Simulation summary

F-terminated Ge(100)-(2×1), one F per dimer atom, etch step (*Ge)2GeF2 + Cl(g) → (*Ge)GeClF2 + *Ge• (Cl• breaking the Ge-Ge back bond; once the site has reacted with 1 F2), in-plane supercell area: 1.28 nm2 / HSE06-D3(BJ)//r2SCAN+rVV10 (remark: not checked against measurements; without the halogen atom's spin-orbit coupling) / product energy relative to the isolated reactants, at the most favourable site found -1.61 eV
O-deficient orthorhombic Pca2_1 ZrO$_{2}$ with uncompensated vacancies on 3.12% of the O sites, (001) orientation, 0% equibiaxial strain, Zr$_{32}$O$_{62}$ simulation cell, homogeneous P reversal via polar/spacer layer role exchange / PBEsol (remark: not checked against measurements) / total energy change on polarization reversal with the dopant configuration frozen 12.9 meV per formula unit / spontaneous polarization P$_{s}$ (half the switched charge along c) 55.9 μC/cm2
Si-rich a-SiN:H with 13 at.% H (Si$_{52}$N$_{56}$H$_{16}$ model), reaction Si-Si + NH3 → Si-NH2 + H-Si of one molecule with one Si-Si bond, at one 2.6 Å bond selected for low transition-state energy, attacked Si coordinated by 2 N and 2 Si, leaving Si by 1 N and 3 Si, its other bonds at 109°, 112° and 126° to the breaking bond / r2SCAN on r2SCAN+rVV10 geometries (remark: the same calculation in r2SCAN+rVV10 missed its lab check on reaction energies; the glass is a bond-switching model) / energy change on reaction, starting from the free gas and the gas-free glass (negative when favoured) -0.38 eV
hydroxylated Al$_{2}$O$_{3}$(0001) of the α phase, with 15.3 bridging OH groups per nm², reaction O-H* + (O)2GaEt* → (O)3Ga* + C2H6 (later ligand exchange; following O-H* + GaEt3 → O-GaEt2* + C2H6 and then O-H* + O-GaEt2* → (O)2GaEt* + C2H6; the grafted Ga is bonded to two O and one OH of the surface), computational cell spanning 1.37 nm^2 / r2SCAN+rVV10 (remark: charges from the smooth valence density) / transition-state Bader charge of the reacting oxygen atom -1.45 e / transition-state Bader charge of the reacting hydrogen atom 0.43 e / transition-state Bader charge of the reacting gallium atom 1.83 e / transition-state Bader charge of the reacting carbon atom -0.42 e
rutile GeO$_{2}$, germanium-site scandium, spin magnetic moments of 1 and 0 μB in charge states 0 and -1, respectively / DD-r2SCAN (remark: from an extrapolated curve; such values missed their lab check) / relaxation energy in charge state 0, from the equilibrium geometry of charge state -1 1.30 eV / Huang–Rhys factor in charge state 0, starting from the geometry of charge state -1 28
F-43m AlP host with sulfur incorporated at 1.56% of the phosphorus lattice positions (3.8×10²⁰ cm⁻³), neutral dopants arranged periodically, fixed undoped r2SCAN cell, without spin-orbit interaction / TASK on r2SCAN geometries (remark: not checked against measurements) / doping-induced valence band edge shift (aligned at the host cores) -0.022 eV / spectral weight retained by the valence band edge 97 % / VBM weight on S 0.2 % / CBM shift upon doping, with host-core alignment -0.045 eV / retained spectral weight at the conduction band minimum (CBM) 99 % / fraction of the conduction band edge state on sulfur 1.3 %
2 H at a regular As–As bond near the interface of Al$_{2}$O$_{3}$ on In$_{0.5}$Ga$_{0.5}$As(001) with an As-terminated surface, within In$_{0.5}$Ga$_{0.5}$As at 1.2 Å from interface 2, formed by Al$_{2}$O$_{3}$ and the lower In$_{0.5}$Ga$_{0.5}$As(001) surface terminated by arsenic / HSE06 (remark: one site in one model; one charge is only metastable; the passivant doesn't stay bonded at the defect; includes a wider rearrangement of the stack; its depth differs with its charge; this method missed its lab check) / (+2/+1) charge transition level above the VBM of In$_{0.5}$Ga$_{0.5}$As -0.33 eV / (+2/0) charge transition level above the VBM of In$_{0.5}$Ga$_{0.5}$As -0.43 eV
inward diffusion of H at the Ru(10-11) surface, the most weakly bound atom of an adsorbed layer of 15.1 H atoms/nm² (10 per cell), with the others left on the surface, from its most stable site on the surface to that up to 2.15 Å deep, no tunneling / RPBE + harmonic transition-state theory on rescaled rev-vdW-DF2 geometries and vibrations (remark: not checked against measurements; the saddle leads to a state with another adatom moved) / log₁₀(k/s⁻¹) at 200 °C -0.7 / log₁₀(k/s⁻¹) at 300 °C 1.7 / log₁₀(k/s⁻¹) at 400 °C 3.3
cubic Mo$_{3}$Si (Pm-3n, No. 223), vacancy-mediated lanthanum diffusion, substituting for Mo, as a complex with a vacant Mo site / r2SCAN / Q$_{Bader}$(La), lowest-energy state 1.05 e / m_La, lowest-energy state 0 μB / defect-induced volume change upon relaxation, lowest-energy state 5.5 Å³ / shortest La–Si interatomic distance in the most stable configuration 2.76 Å / shortest La–Mo interatomic distance in the most stable configuration 2.92 Å
amorphous In-Ga-Zn oxide (In:Ga:Zn = 1:2:1), metal atom (of those within 4 Å) whose 1s level changes most at an O vacancy (charge +2) / HSE06 ΔSCF on r2SCAN geometries (remark: not checked against measurements; a learned potential made the glass; without the cell's charged background, about 0.2 eV higher per unit of positive charge; some sites include a lasting rearrangement of the glass) / ΔE$_{B}$(Zn 2p) relative to the Zn average in the defect-free film (mean of 12 sites where the atom is Zn) 0.73 eV / lowest Zn 2p chemical shift from the mean zinc binding energy in the defect-free film (12 sites where the atom is zinc) -0.26 eV / maximum ΔE$_{B}$(Zn 2p) over 12 Zn-occupied sites, referenced to the mean for Zn in the defect-free film 1.15 eV / Zn 2p ⟨ΔE$_{b}$⟩ over the 6 sites with bonds to 3 O (zero at the mean Zn binding energy of the film without defects) 0.87 eV / Zn 2p ⟨ΔE$_{b}$⟩ over the 6 sites with bonds to 4 O (zero at the mean Zn binding energy of the film without defects) 0.58 eV
tetragonal P4mm PbTiO$_{3}$ (001) grown on a SrO-terminated SrRuO$_{3}$(001) bottom electrode and capped with an Ag(001) top electrode, in short circuit, 17 cation planes thick, ending in TiO2, cubic perovskite SrRuO3 and fcc Ag strained to fit the film, abrupt single-domain model, polarized away from the top interface, reached by spontaneous reversal from the opposite polarity, at the interface that the polarization points away from / r2SCAN+rVV10 (remark: not checked against measurements; the top electrode is strained by up to 5.0%) / film–electrode spacing, measured from the outermost cations to the first electrode plane 2.57 Å / first-layer buckling of the electrode 0.00 Å / σ$_{Bader}$ (electrode half next to the interface) 2.16 e/nm² / average Bader charge of the film's outermost O atoms -1.19 e / greatest out-of-plane protrusion of the film's O atoms past its interfacial cation layer 0.31 Å
Na$_{2}$Si$_{2}$O$_{5}$ in the amorphous state, one H2O molecule, at one cell's bottleneck, in a ring of 1 Na, 6 Si and 7 O atoms, centred 1.18 Å from the nearest atom of the undisturbed glass, closest contact H to O 1.43 Å, at the transition state / r2SCAN+rVV10 (remark: a learned potential made the glass; bonds of the glass change; for the intact gas, which may also react with the glass; one of the path's saddles is unconfirmed, so the barrier may be too low; a lower path may be missing) / Bader charge q$_{mol}$ of the molecule -0.09 e / maximum bond length in the molecule 1.043 Å / max. glass-atom displacement 1.10 Å / glass strain energy 1.36 eV
amorphous In-Zn-O with In:Zn = 2:1, In atom (bonded to 5 O; 3.66 Å from the defect) at two interstitial H from a split H2 (charge 0; as one H on metal and a hydroxyl; the metals nearest to either H are Zn at 1.6 Å, Zn at 1.7 Å, In at 2.6 Å, Zn at 2.6 Å and In at 2.6 Å) / HSE06 on r2SCAN geometries (remark: such values missed their lab check, which had only other elements; a learned potential made the glass) / C_Q(¹¹⁵In) -192 MHz
monoclinic HfO$_{2}$, hafnium-site scandium neighboring hafnium-site tin, charge -1, atom: Sn with 7 O at 2.03 to 2.41 Å, part of the defect / r2SCAN ΔSCF (remark: such values missed their lab check, which had only other elements) / Sn 3d core-level binding energy shift relative to substitutional Sn on the Hf site in charge state 0 -0.19 eV / Sn 3d initial-state CLS vs. Sn_Hf (q = 0) -0.20 eV / final-state screening term in ΔE$_{B}$(Sn 3d) relative to Sn_Hf(q = 0) 0.01 eV
MgZnSe2 (P-4m2), Co on Mg's site, an ordered alloy, with the pure elements as reservoirs / r2SCAN+rVV10 with HSE06 band edges (remark: not checked against measurements) / midgap formation energy 2.38 eV / stable charge state q at midgap E$_{F}$ 0.00 e
WSe$_{2}$, primary knock-on tungsten atom, 2H, struck atom bonded to 6 Se, 150-atom supercell, T = 0 K, r2SCAN+rVV10 lattice, kick direction near 3° off [10-10], 65° from pointing at a bonded neighbour, straight-line path 1.5 Å from the W atom 2.9 Å in front / r2SCAN molecular dynamics / maximum PKA displacement at a recoil energy of 27.1 eV 3.06 Å / maximum PKA displacement at a recoil energy of 29.7 eV 3.08 Å
dissociation of adsorbed MoCl$_{4}$ into MoCl$_{3}$* and Cl* on Si-terminated Mo$_{5}$Si$_{3}$(110) / harmonic transition-state theory on RPBE//rev-vdW-DF2 (remark: the path may not begin at the reactant's pose; it probably has a faster way to split) / log10 of the backward rate constant in site⁻¹ s⁻¹ at 300 °C and unit coverages 0.8 / common logarithm of the reaction probability per molecule striking the surface from the gas at 300 °C 0.0
adsorbate-free Co (0001) facet, C atom (bonded to H, C and N; one of 2 alike) of intact adsorbed 1,3-dimethylimidazol-2-ylidene, at a coverage of 1.19/nm² / r2SCAN on r2SCAN+rVV10 geometries (remark: the hole is probably overscreened in this small cell; a charge-transfer final state, so the main line may lie higher) / atoms-in-molecules (AIM) charge on C with the core vacancy present and its charge counted -0.83 e / adsorbate's uptake of Bader electrons in response to core ionisation (overstates the charge transfer) 0.72
polar orthorhombic (Pca21) Hf0.5Zr0.5O2 with Ba on 3.12% of the cation sites and compensating vacancies on 1.56% of the O sites, (001) film at +3% biaxial strain, one quasi-random Zr16Hf15BaO63 cell, uniform polarization reversal with oxygen crossing the cation planes, through Pbcm / LDA (remark: the same calculation in r2SCAN+rVV10 missed its lab check; real films switch at far lower fields) / intrinsic E$_{c}$ from the steepest slope of the path (forward) 15.0 MV/cm / backward intrinsic coercive field (maximum-slope estimate from the switching path) 14.9 MV/cm
reaction Ir(C2H4)2(acac)* → Ir(C2H4)(acac)* + C2H4* on Ir(211) precovered with 1.6 acac per nm², 1.82 nm² cell, acac: acetylacetonate / RPBE//rev-vdW-DF2 (remark: the layer has a lower arrangement that the search missed; the barrier may be too high, as the path starts above the reactants' lowest state; the layer rearranges into a higher form than its reference, and a lower one may exist; the search may have missed a lower arrangement of the layer; DFT didn't follow the whole path) / transition-state energy relative to the gas-phase reactant 0.78 eV
amorphous SiO$_{2}$ surface with a coverage of 4.1 OH/nm², etch step (*O)2SiF2 + H2O(g) + H2O(g) → (*O)SiF2(OH) + *OH + H2O(g) (H2O breaking the Si-O back bond, with a second H2O as the proton's relay; once the site has reacted with 1 HF), Si center, neighbors before reaction F (1.57 Å), F (1.58 Å), O (1.60 Å) and O (1.61 Å), scission of the 1.61 Å bond, 1.45 nm² cell / transition-state theory on RPBE//r2SCAN+rVV10 (remark: r2SCAN+rVV10 missed its lab check on barriers; a higher saddle may lie on the way; one patch of a glass that a learned potential made; one site of one small amorphous model; the surface is metastable, as it has a lower form) / base-10 logarithm of the first-order rate constant in s⁻¹ for reaction of the adsorbed reactant at 25 °C -7.1 / base-10 logarithm of the first-order rate constant in s⁻¹ for reaction of the adsorbed reactant at 250 °C 0.5 / base-10 logarithm of the first-order rate constant in s⁻¹ for reaction of the adsorbed reactant at 600 °C 4.4
rock-salt CaO supercell with 8 of its 16 Ca atoms replaced by Zn, monodomain at 0 K and constant strain, one unstressed quasi-random configuration, SG P1, pseudocubic lattice parameters a ≤ b ≤ c / PBEsol (remark: not checked against measurements) / differential permittivity along b averaged over fields from −1 to +1 MV/cm 21.9 / induced polarization ΔP$_{b}$ at 1 MV/cm (E ∥ b, polarity with the weaker response) 1.77 μC/cm2 / stored energy density U under an electric field of 1 MV/cm in the less polarizable sense along b 0.86 J/cm³ / change in polarization on applying 1 MV/cm along the softer of the ±b directions 1.94 μC/cm2 / energy-storage density W at E = 1 MV/cm (E ∥ b, softer polarity) 0.99 J/cm³
Ta$_{3}$N$_{5}$ in the amorphous state, reaction Ta-N + CH3OH → Ta-OCH3 + H-N of one molecule with one Ta-N bond, reactant geometry, molecule beside one Ta–N bond (1.98 Å) picked for low saddle-point energy, attacked Ta bound to 5 N, leaving N shared by 3 Ta, angles of 95° and 159° with this bond / r2SCAN+rVV10 (remark: a learned potential made the glass; other bonds change too) / internuclear distance r between the attacked tantalum and the leaving nitrogen 2.00 Å / Ta(attacked)–O(molecule) distance 4.85 Å / d(O_molecule–H_transferred) 1.04 Å / internuclear distance r from the migrating H to the leaving-group N 4.84 Å
amorphous In-Zn-O with In:Zn = 1:3, O atom (bonded to 1 In and 3 Zn; 2.81 Å from the defect) at an O vacancy with one H 3.2 Å away (charge -1; as H on metal; the missing O was bonded to 4 Zn; the metals nearest to the vacant site are Zn at 1.5 Å, Zn at 1.6 Å, Zn at 2.0 Å, Zn at 2.7 Å and Zn at 3.2 Å) / r2SCAN (remark: not checked against measurements; a learned potential made the glass; it may ionize in a larger cell; metals trap two of the electrons, and in HSE06 such forms are almost never as stable as charge +1; without the cell's charged background, about 0.2 eV higher per unit of positive charge; with the core hole its sign may differ) / initial-state O 1s core-level shift (CLS) from the mean O binding energy in the defect-free film 0.10 eV / defect-induced initial-state shift in the O 1s binding energy of the same atom -0.06 eV